monoclinic Sr2Cr2Ti4O13 (C2/m) / PBE+U / cell parameter a: 14.90 Å / unit cell dimension b: 3.871 Å / length of lattice vector c: 9.285 Å / conventional-cell β: 98.80 degrees